Simulation summary

Compound, System, Functional, Remark, Result
hydroxylated (101) face of α-cristobalite (SiO2) bearing 4.9 Q³ silanols per nm², "etch step (*O)3Si(CF3) + H2O(g) → (*O)3Si(OH) + CHF3(g) (H2O replacing CF3), 1.63 nm² cell", rev-vdW-DF2//r2SCAN+rVV10, r2SCAN+rVV10 missed its lab check on barriers; a higher saddle may lie on the way, E_a (from the adsorbed state) 1.52 eV; barrier height relative to the separated reactants 1.01 eV; backward barrier from the surface-bound products 2.67 eV
H-terminated Si(111) with one H per top-layer Si atom, "etch step (*Si)SiH2Cl → *SiH + SiHCl(g) (SiHCl leaving), 1.15 nm² cell", rev-vdW-DF2//r2SCAN+rVV10, r2SCAN+rVV10 missed its lab check on barriers; the products lie above the transition state; the saddle covers only part of the step, "forward activation energy 1.67 eV; highest overall barrier between any state and a later state, with the desorption step counted 2.26 eV"
Si0.5Ge0.5(100) 2×1 with a single H bonded to each dimer atom, "etch step (*Si)GeF3 + HF(g) + H2O(g) → *SiH + GeF4(g) + H2O(g) (HF breaking the last Ge-Si back bond, with H2O as the proton's relay; once the site has reacted with 2 HF), at a site where one Ge atom starts bonded to F at 1.72, F at 1.74, F at 1.74, Si at 2.39 Å, 1.22 nm² cell", rev-vdW-DF2//r2SCAN+rVV10, r2SCAN+rVV10 missed its lab check on barriers; one random arrangement of the alloy, E_a from the adsorbed state 2.02 eV; TS energy relative to separated reactants 1.20 eV; backward barrier from the adsorbed product state 0.83 eV
β-Si3N4(0001) surface with 6.0 NH2/nm² and 6.0 NH/nm², "reaction N-H* + Hf(NEtMe)4 → N-Hf(NEtMe)3* + HNEtMe (first ligand exchange), 1.50 nm² cell", RPBE//r2SCAN+rVV10, r2SCAN+rVV10 missed its lab check on barriers, E_a from the adsorbed state 1.76 eV; transition state energy with respect to the isolated reactants 2.40 eV; backward barrier from the adsorbed products 0.27 eV
amorphous HfO2 with an OH coverage of 6.7 nm⁻², "etch step HF(g) → F (on 1 Hf) + H (on 1 O) (HF splitting its H-F bond, starting over Hf and O), 1.19 nm² cell", r2SCAN+rVV10, not checked against measurements; one patch of a glass that a learned potential made, "E_a from the adsorbed state 0.17 eV; TS energy relative to separated reactants -0.71 eV; E_a,rev 0.40 eV"
bare W(110), "reaction Hf(NMe2)4 → C8H23HfN4* + H* (by C-H scission; Hf(NMe2)4 = tetrakis(dimethylamido)hafnium) at a full inhibitor layer of aniline (bound by aniline → C6H6N* + ½ H2; 2.0 per nm²), 1.48 nm² cell", rev-vdW-DF2//r2SCAN+rVV10, not checked against measurements; its electronic state is in doubt, activation barrier relative to the adsorbed state 0.57 eV